At the PBE0-D3(BJ) level, the gas-phase reaction CF2O → CFO + F shows an enthalpy of reaction at 298 K of 503.3 kJ mol⁻¹ and a ΔS at 298 K and 1 bar of 149 J/(mol K).
According to ωB97M-V//ωB97X-D3(BJ), the gas-phase reaction Hf(CH3O)(MeCp)2(CH3) + cyclo[NHSiH2NHSiH2] → Hf(NHSiH2NHSiH2OCH3)(MeCp)2(CH3) (second reactant: a molecular model of a silazane ring of two Si; surface modeled: silicon nitride) (remark: not checked against measurements; a structure keeps a stray imaginary mode) has a ΔH_rxn at 298 K of -102.7 kJ mol⁻¹, a ΔG_rxn (100 °C, 1 bar) of -28.9 kJ mol⁻¹, a ΔG_rxn (200 °C, 1 bar) of -8.6 kJ mol⁻¹, a ΔG_rxn (300 °C, 1 bar) of 11.6 kJ mol⁻¹ and a ΔG_rxn (400 °C, 1 bar) of 31.7 kJ mol⁻¹.
According to r²SCAN-D4//PBE0-D3(BJ), the gas-phase reaction ZrEt4 + H2O → ZrEt3(OH) + C2H6 (remark: not checked against measurements) has an enthalpy of reaction at 298 K of -196.2 kJ mol⁻¹.
According to r²SCAN-D4//ωB97X-D3(BJ), the homogeneous gas reaction WOCl4 + SiH4 → W(SiH3)(OH)Cl4 (addition route) (remark: not checked against measurements; a species has a lower, rearranged form) has a ΔH_rxn at 298 K of 77.0 kJ mol⁻¹.